First-principles data

Within RPBE//r²SCAN+rVV10, the reaction OH(surface) + 1/2 Cl2(g) → Cl(surface) + 1/2 O2(g) + 1/2 H2(g) on one-OH-one-H-per-dimer Ge(100)-(2×1) with all OH on the same side of the row, after 0.8 nm⁻² of the OH is displaced by Cl (1.28 nm² surface cell) (remark: r2SCAN+rVV10 missed its lab check on metals) is found to have a coverage-averaged reaction energy, 0 → this coverage of 0.88 eV.
Within r2SCAN, the NiSi (100) surface (space group Pnma, No. 62) (MnP-type structure, axes b < a < c, 15.3 Å slab, with a stepped cut in a cell of 6.49 × 6.49 Å at 118°, on one of the slab's two faces, for the Si atom 0.42 Å below the outermost atom) (remark: may depend on the slab's thickness) is found to have a partial charge from Bader analysis of 0.20 e and a minimum Si-Ni distance of 2.221 Å.
Within transition-state theory on r²SCAN+rVV10, the reaction PHC(CH3)3* → PH2* + CH2C(CH3)2(g) (β-hydride elimination; the group's β H atom goes to the P atom that bore the alkyl) at the two atoms of one dimer (Si-PHC(CH3)3 and Si-H) on otherwise H-terminated Si(001)-(2×1) (2.36 nm² surface cell) (remark: not checked against measurements; a lower path may exist; a structure isn't fully relaxed) is found to have a log10 of the rate constant in s⁻¹ at 400 °C of -2.9, a log10 of the rate constant in s⁻¹ at 600 °C of 1.1, a log10 of the rate constant in s⁻¹ at 800 °C of 3.7 and a log10 of the rate constant in s⁻¹ at 1000 °C of 5.4.
Those unreacted Si-H bonds that were held in place (14 per cell) around the step CH3(g) + H* → CH4(g) (at a surface Si atom) on H-covered 3C-SiC(001)-2×1 (cell area 1.5 nm²) was studied in finite-field PBEsol (remark: not checked against measurements; each bond is taken as a local mode), where its combined infrared band strength of their stretches prior to the step, for polarisation normal to the surface equals 142 km/mol.
An unsupported (111) film with a thickness of 1.24 nm, made of TiSi2 (space group Fddd, No. 70) (a the shortest and c the longest lattice parameter, 20-atomic-layer film, Si-terminated top and bottom by a cut 0.28 Å above the next Si layer, O coverage of 4.4 atoms/nm² as an ordered layer on the top face, temperature 300 K, transport direction [1-10]) was studied in PBEsol on rescaled r²SCAN geometries (remark: not checked against measurements; partly reconstructed from the ideal cut), where its ballistic conductance normalised to width equals 6.84 G₀/nm, its area-specific ballistic conductance G_bal/A equals 0.429 ×10¹⁵ S/m², its area-normalized ballistic conductance relative to bulk equals 0.687 and its fraction of bulk conductivity at the same constant scattering time equals 0.336.
Within rev-vdW-DF2, the conversion of adsorbed CHCHCHCCHCH and adsorbed oxygen into adsorbed CHCHCCHCHC and adsorbed OH on Rh(100) is found to have a r(C···H) of the scissile bond in the transition structure of 1.35 Å, a transition-state H–O distance for the bond being formed of 1.23 Å, a transition-state imaginary-mode wavenumber with immobile slab atoms, sign dropped of 1346 cm^-1, a net Bader charge of the adsorbate at the transition state of -1.14 e and a zero-point energy correction to the forward activation energy of -0.11 eV.
Within PW6B95-D3(BJ)//ωB97X-D3(BJ), the gas-phase oxidative addition Cu(acac) + N2H4 → Cu(acac)(NH2)2 (acac: acetylacetonate) (remark: the same calculation in ωB97M-V missed its lab check on activation energies; spin-contaminated) is found to have a ΔH‡(298 K) relative to separated reactants on the singlet surface of 37.3 kJ mol⁻¹.
Within r2SCAN, the 11 non-hydroxyl O atoms (those within 4 Å of the defect) at interstitial H (charge +1; as a hydroxyl; nearest metals Zn at 2.2 Å, Zn at 2.5 Å, In at 2.7 Å, In at 2.8 Å and Zn at 2.8 Å) in amorphous In-Zn oxide (In:Zn = 1:3) (remark: not checked against measurements; a learned potential made the glass; without the cell's charged background, about 0.2 eV higher per unit of positive charge) is found to have a mean initial-state O 1s core-level shift (CLS) in binding energy vs. the same atoms without the defect of 0.13 eV.
Within LAK on r²SCAN geometries, a Ga atom (bonded to 5 O; 3.35 Å from the defect) at an O vacancy holding one H (charge -1; as H on metal; the missing O was bonded to 2 In and 2 Ga; nearest metals Ga at 1.6 Å, Ga at 1.7 Å, In at 2.5 Å, In at 2.9 Å and In at 3.5 Å) in a-InGaZnO (In:Ga:Zn = 3:2:1) (remark: such values missed their lab check; a learned potential made the glass; metals trap two of the electrons, and in HSE06 such forms are almost never as stable as charge +1; includes a lasting rearrangement of the glass) is found to have a C_Q(⁷¹Ga) of -21.6 MHz.
Within CCSD(T)//ωB97X-D3(BJ), the gas-phase dissociation VCl3(NHMe) → VCl3 + NHMe (remark: not checked against measurements; some of this molecule's thresholds have a large triples correction) is found to have a bond strength (BDE, 0 K) of 3.17 eV.
Within HSE06, W on the Hf site next to Ba on the Hf site (W_Hf–Ba_Hf) in monoclinic HfO2 (charge -1, spin 1/2, about C1 symmetry, nucleus: W with 6 O at 1.76 to 2.11 Å, part of the defect and with the most spin) (remark: transition-metal guests' couplings missed their lab check; much of the isotropic part may be the PAW potential's error; the PAW potential made test molecules' isotropic parts too large; the orbital term is left out, and may be large; the isotropic part lacks core polarization; in a test radical the isotropic part was over 25% off the all-electron value) is found to have an A_iso(¹⁸³W) of -180 MHz.
Within HSE06 on r²SCAN geometries, an In atom (bonded to 5 O at 2.02 to 2.27 Å) in amorphous ternary oxide containing indium and gallium in a mole ratio of 3 to 1 (pristine structure from quench run 5) (remark: such values missed their lab check, which had only other elements; a learned potential made the glass) is found to have a ¹¹⁵In NQCC (C_Q) of -156 MHz.
The reaction Mg-O + HF → Mg-F + H-O of one molecule with one Mg-O bond in MgAl2O4 (amorphous) (for one 1.96 Å bond chosen for a low-energy transition state, attacked Mg bonded to 5 O, leaving O bonded to 2 Al and 1 Mg at 109° and 133° to that bond) was studied in r²SCAN on r²SCAN+rVV10 geometries (remark: barely checked against measurements; a learned potential made the glass; other bonds change too; probably about 0.2 eV too low, to judge by coupled cluster on molecules; the search is unsure in glasses with a metal; includes the molecule's move from another atom, where it may react more easily; the attacked bond doesn't fully break), where its energy barrier relative to the most stable pre-reaction complex at the bond equals 0.26 eV.
The reaction O-H* + AlMe2(OiPr) → O-AlMe(OiPr)* + CH4 (first ligand exchange) on m-ZrO2(-111) carrying 2.3 terminal OH/nm², 2.3 bridging OH/nm² and 2.3 H2O/nm² (1.33 nm² surface cell) was studied in r²SCAN+rVV10, where its zero-point correction to ETS, with the separated reactants as the zero of energy equals -0.05 eV and its change in the reaction energy on including ZPE, for separated reactants going to separated products equals 0.02 eV.
Zr on the Y site next to Ge on the Y site (Zr_Y–Ge_Y) in cubic Y2O3 (space group Ia-3, No. 206) (charge +1, spin 1/2, on the Y site with 6 O at a mean 2.28 Å and the Y site with 6 O at a mean 2.28 Å, about C1 symmetry, nucleus: O with 1 Ge at 1.85 Å and 3 Y at 2.34 to 2.52 Å, 1.85 Å from the atom with the most spin) was studied in HSE06 (remark: this charge is never the stable one), where its ¹⁷O Fermi contact term equals -49.5 MHz, its A_dip(¹⁷O) (A∥ = A_iso + 2A_dip) equals -13.2 MHz, its e²qQ/h for ¹⁷O equals -5.37 MHz, its asymmetry parameter of the electric-field-gradient (EFG) tensor equals 0.09, its N↑ − N↓ in the atom's Voronoi cell equals 0.081 electrons and its s contribution to the site's PAW-sphere spin magnetisation equals 0.006 electrons.
Within HSE06, the O self-interstitial next to Ti on the In site (O_i–Ti_In) in c-In2O3 (charge +2, spin 1/2, on the In site with 6 O at a mean 2.19 Å, about C1 symmetry, nucleus: In with 6 O at 2.09 to 2.27 Å, 2.27 Å from the atom with the most spin) (remark: the isotropic part lacks core polarization) is found to have a ¹¹⁵In isotropic hyperfine constant of -19.6 MHz and a ¹¹⁵In dipolar hyperfine coupling T (A∥ = A_iso + 2T) of 0.68 MHz.
Within r2SCAN, Nb on Ni's site in NiAl (space group Pm-3m) (remark: not checked against measurements) is found to have a Nb impurity formation energy, referenced to bulk Nb and bulk Ni of 2.70 eV.
Within CCSD(T)//ωB97X-D3(BJ), the gas-phase dissociative ionization e⁻ + Ti(NMe2)(OH)3 → Ti(OH)3⁺ + NMe2 + 2 e⁻ (remark: not checked against measurements) is found to have a thermochemical onset at 0 K of 10.59 eV.
heavily doped AlSb (F-43m) with 1.56% substitution of Sb by Si ([Si] = 2.7×10²⁰ cm⁻³) (periodically arranged neutral impurities, cell dimensions from r2SCAN+rVV10 for the undoped crystal, no spin-orbit interaction) was studied in r2SCAN (remark: the same calculation in HSE06 missed its lab check), where its optical effective mass of holes m*_opt equals 0.405 mₑ and its unscreened plasma energy ħω_p equals 0.954 eV.
Within LAK ΔSCF on r²SCAN geometries, an O atom (neighbours Ga at 1.81 Å (which has 4 O), Ga at 1.84 Å (4 O), In at 2.25 Å (6 O)) in amorphous In-Ga oxide (In:Ga = 1:5) (defect-free, quenched sample 8) (remark: not checked against measurements; a learned potential made the glass) is found to have a XPS chemical shift ΔEb of the O 1s level relative to its mean in the defect-free film of 0.02 eV.
low-density a-InGaZnO4 (5.24 g/cm³) with interstitial O (at a site where it rests at charge 0 as a peroxide ion, with O bonded to Zn at 1.96 Å, Zn at 2.10 Å, In at 2.23 Å, and O bonded to Zn at 2.01 Å, In at 2.32 Å) was studied in HISS (remark: a learned potential made the glass; not checked against measurements, and a related check on crystals missed; a single hole may be bound too weakly; one site in one model; a lower form exists), where its correlation energy U including structural relaxation equals -0.65 eV.
SnSSe over ZrSe2 (Se, Sn and S planes from the bottom up) under AbC AbC-to-AbC BcA sliding (site letters run upward, cations lowercase and anions uppercase, layers constrained to equal in-plane lattice constants) was studied in LDA (remark: not checked against measurements), where its a-axis lattice constant equals 3.702 Å.
An F atom (in F5W; bonded to W; F-W 1.89 Å; one of 4 alike) of the adsorbed product of the step WF6 → WF5* + F* on bare GaAs(110) (coverage 0.74 per nm²) was studied in PBEsol ΔSCF on r²SCAN+rVV10 geometries (remark: not checked against measurements; the product may have lower forms; less sure, as electrons probably drifted into a level that the hole pulls down), where its F 1s BE shift (reference: F attached to W in WF6 vapor) equals -3.29 eV.
Y segregated at the Σ9 (221)[1-10] symmetric tilt grain boundary in bcc Mo (solute concentration at the boundary of 1 atom/0.89 nm²) was studied in r2SCAN (remark: only its sign was checked against measurements), where its solute-induced change in the work of separation per solute atom in the Rice-Wang model, solute staying where cleavage leaves it (negative = embrittling) equals -0.37 eV and its ΔW_sep (solute at its as-cleaved surface site) equals -0.07 J m-2.